Calculated properties

| compound | case | functional | remark | result |
|---|---|---|---|---|
| HfCp2Cl2 adsorbed on amorphous SiO2 with 4.1 OH per nm² | coverage 0.69 per nm², intact | r2SCAN+rVV10 | one small patch, and a learned potential made the glass; the surface is metastable, as it has a lower form | sum of the net atomic Bader charges over the adsorbate 0.07 e; shift in the local vacuum level above the surface upon adsorption -0.11 eV |
| baddeleyite-type HfO₂ | pair made of a H interstitial and Sr substituting for Hf (Hᵢ–Sr_Hf), spin-polarized, total moment 0 μB at charge state +1 and 1 μB at charge state 0 | DD-r2SCAN | one charge is never the lowest (negative U); from an extrapolated curve; such values missed their lab check | relaxation energy in charge state +1, from the equilibrium geometry of charge state 0 3.13 eV; S_HR in charge state +1, from the geometry of charge state 0 73 |